First-principles data

- Zn2HgCd3Se6 in Cm: LAK electron effective mass 0.11 m_e
- Zn3SeTe2 in C222: vdW-DF-C09 electron effective mass 0.09 m_e
- Lu2La2N3F3 in Pm, biaxially strained by -1% in the (001) plane: DFT (PBEsol) electron effective mass 0.73 m_e
- ordered GeS0.5Se0.5, 2D sheet: AM05 electron effective mass 0.27 m_e
- HfSr2GeO6 in Fm-3m, in the Sr2HfSnO6 lattice: revTPSS electron effective mass 0.33 m_e
- Ge2As2Te5 in P-3m1: r²SCAN+rVV10 (remark: doubtful: the k-points may have missed a band edge, or a crossing of bands) electron effective mass 0.07 m_e
- ordered Mg0.75Zn0.25Se in Cmmm: revPBE electron effective mass 0.25 m_e
- Zn2MgBe2O5 in Cm, biaxially strained by +3% in the (001) plane: GLLB-SC electron effective mass 0.43 m_e
- Ga2InAlS6 in R3, biaxially strained by +1.2% in the (0001) plane: DFT (PBEsol) electron effective mass 0.10 m_e
- LaNaO2 in R-3m: AM05 electron effective mass 0.45 m_e
- SnZrBa2O6 in P4/mmm: DFT (r2SCAN) electron effective mass 0.33 m_e
- CuAlNF in P3m1: BLYP electron effective mass 0.51 m_e
- SnTi5N8 in R-3m, on the lattice of SnGe5N8: DFT (PBEsol) electron effective mass 0.41 m_e
- NbLiO3 in C2/m: DFT-LDA electron effective mass 1.22 m_e
- AlGaSc2O6 in P-6m2, biaxially strained by -1% in the (0001) plane: DFT (PBEsol) electron effective mass 0.59 m_e
- MgCdSSe in P3m1, biaxially strained by +0.5% in the (11-20) plane: rSCAN electron effective mass 0.19 m_e